Calculated properties

threefold-coordinated Si atom with one dangling bond and three Si neighbours, near the interface between Si₂N₂O and Si(001), 1.0 Å into the Si from interface 2, total charge +1, reaction: Si-H + H on an anion → bare Si + H2 by HISS + transition-state theory with a kT/h prefactor (remark: one path at one site in one model; the H2 is bound to the site; the same calculation in HSE06 missed its lab check) => log10 of the zero-point-corrected forward rate per second (at 125 °C) 2.9, log10 of the zero-point-corrected forward rate per second (at 400 °C) 7.2, log10 of the zero-point-corrected reverse rate per second (at 125 °C) 10.2, log10 of the zero-point-corrected reverse rate per second (at 400 °C) 11.6
an N dangling bond (backed by two Si) near the interface of Si3N4 on Si(001), 1.6 Å into the amorphous Si3N4 from interface 1, total charge 0, reaction: N-H + H′2 → N-H′ + HH′ by HSE06 + transition-state theory with a kT/h prefactor (remark: one path at one site in one model; an end point may not be fully relaxed; more than one step, with one saddle converged; not checked against measurements) => log10 of the zero-point-corrected forward rate per second (at 125 °C) -14.8, log10 of the zero-point-corrected forward rate per second (at 400 °C) -3.2, log10 of the zero-point-corrected reverse rate per second (at 125 °C) -14.8, log10 of the zero-point-corrected reverse rate per second (at 400 °C) -3.2
a regular O atom near the interface of amorphous Al2O3 on amorphous In3GaZn2O8, 0.6 Å into the amorphous In3GaZn2O8 from interface 2, total charge +1, reaction: O-H → H on another O, sought towards the channel's middle by HISS + transition-state theory with a kT/h prefactor (remark: one path at one site in one model; not checked against measurements) => log10 of the zero-point-corrected forward rate per second (at 125 °C) 10.3, log10 of the zero-point-corrected forward rate per second (at 400 °C) 11.6, log10 of the zero-point-corrected reverse rate per second (at 125 °C) 5.5, log10 of the zero-point-corrected reverse rate per second (at 400 °C) 8.7
V_N near the interfaces of Si₃N₄ on polar-terminated GaN, 5.3 Å into the amorphous Si3N4 from interface 2, the N face, (000-1), of GaN against Si3N4, total charge +2, reaction: H in the N vacancy → the vacancy + H on a nearby anion by HISS + transition-state theory with a kT/h prefactor (remark: one path at one site in one model; a route with other bond changes is lower; not checked against measurements) => log10 of the zero-point-corrected forward rate per second (at 125 °C) -19.5, log10 of the zero-point-corrected forward rate per second (at 400 °C) -6.0, log10 of the zero-point-corrected reverse rate per second (at 125 °C) -12.6, log10 of the zero-point-corrected reverse rate per second (at 400 °C) -1.9
an O vacancy near the interface of amorphous SiO2 on amorphous InGaZnO4 (model 2), 1.8 Å into the amorphous SiO2 from interface 1, total charge 0, reaction: Si-Si + H2O → Si-OH + H-Si by HISS + transition-state theory with a kT/h prefactor (remark: one path at one site in one model; the bonds that change differ from those named; may include a change elsewhere in the stack; more than one step, with one saddle converged; not checked against measurements) => log10 of the zero-point-corrected forward rate per second (at 125 °C) 6.4, log10 of the zero-point-corrected forward rate per second (at 400 °C) 9.3, log10 of the zero-point-corrected reverse rate per second (at 125 °C) -26.8, log10 of the zero-point-corrected reverse rate per second (at 400 °C) -10.3
a Si dangling bond (backed by three O) near the interface of nitrided SiO2 on Si(001), 5.8 Å into the amorphous SiO2 from interface 1, total charge 0, reaction: Si-H → bare Si + H on a nearby anion by HSE06 + transition-state theory with a kT/h prefactor (remark: one path at one site in one model; this method missed its lab check) => log10 of the zero-point-corrected forward rate per second (at 125 °C) -31.9, log10 of the zero-point-corrected forward rate per second (at 400 °C) -13.4, log10 of the zero-point-corrected reverse rate per second (at 125 °C) -0.2, log10 of the zero-point-corrected reverse rate per second (at 400 °C) 5.4
O dangling bond (backed by one Si) near the interface of SiO2 on Si0.75Ge0.25(001) strained to Si, 5.3 Å into the amorphous SiO2 from interface 1, total charge 0, reaction: O-H → bare O + H on a nearby anion by r2SCAN + transition-state theory with a kT/h prefactor (remark: one path at one site in one model; not checked against measurements) => log10 of the zero-point-corrected forward rate per second (at 125 °C) -22.5, log10 of the zero-point-corrected forward rate per second (at 400 °C) -7.8, log10 of the zero-point-corrected reverse rate per second (at 125 °C) 8.4, log10 of the zero-point-corrected reverse rate per second (at 400 °C) 10.5
O vacancy near the interface of amorphous Al₂O₃ on bixbyite In₂O₃(001), 5.2 Å into the amorphous Al2O3 from interface 1, total charge 0, reaction: the O vacancy + H2 → 2 H on its cations by HISS + transition-state theory with a kT/h prefactor (remark: one path at one site in one model; not checked against measurements) => log10 of the zero-point-corrected forward rate per second (at 125 °C) 3.3, log10 of the zero-point-corrected forward rate per second (at 400 °C) 7.5, log10 of the zero-point-corrected reverse rate per second (at 125 °C) -17.5, log10 of the zero-point-corrected reverse rate per second (at 400 °C) -4.9
near-interface V_O in a HfO₂/SiO₂/Si(001) heterostructure, 0.7 Å into the amorphous SiO2 from interface 1, the upper (001) face of Si against SiO2, total charge 0, reaction: Si-Si + HF → Si-F + H-Si by HISS + transition-state theory with a kT/h prefactor (remark: one path at one site in one model; an end point may not be fully relaxed; the path dips below its start; the reactants have a lower arrangement; not checked against measurements) => log10 of the zero-point-corrected forward rate per second (at 125 °C) -1.4, log10 of the zero-point-corrected forward rate per second (at 400 °C) 4.7
near-interface oxygen vacancy in a-HfO₂/a-In₃GaZn₂O₈, 2.0 Å into the amorphous In3GaZn2O8 from interface 2, total charge +2, reaction: H in the O vacancy + H on a nearby anion → the vacancy + H2 by r2SCAN + transition-state theory with a kT/h prefactor (remark: one path at one site in one model; not checked against measurements) => log10 of the zero-point-corrected forward rate per second (at 125 °C) -2.4, log10 of the zero-point-corrected forward rate per second (at 400 °C) 4.1
near-interface oxygen vacancy in a-HfO₂/a-SiO₂, 1.5 Å into the amorphous SiO2 from interface 1, total charge +1, reaction: H in the O vacancy → the vacancy + H on a nearby anion by HISS + transition-state theory with a kT/h prefactor (remark: one path at one site in one model; may include a change elsewhere in the stack; not checked against measurements) => log10 of the zero-point-corrected forward rate per second (at 125 °C) -20.8, log10 of the zero-point-corrected forward rate per second (at 400 °C) -6.8, log10 of the zero-point-corrected reverse rate per second (at 125 °C) 8.2, log10 of the zero-point-corrected reverse rate per second (at 400 °C) 10.3
a Si dangling bond (backed by three Si) near the interface of Al2O3 on Si(001), 0.9 Å into the Si from interface 1, the upper (001) face of Si against Al2O3, total charge 0, reaction: Si-H + HF → Si-F + H2 by HISS + transition-state theory with a kT/h prefactor (remark: one path at one site in one model; the bonds that change differ from those named; not checked against measurements) => log10 of the zero-point-corrected forward rate per second (at 125 °C) -11.5, log10 of the zero-point-corrected forward rate per second (at 400 °C) -1.3, log10 of the zero-point-corrected reverse rate per second (at 125 °C) -12.7, log10 of the zero-point-corrected reverse rate per second (at 400 °C) -2.0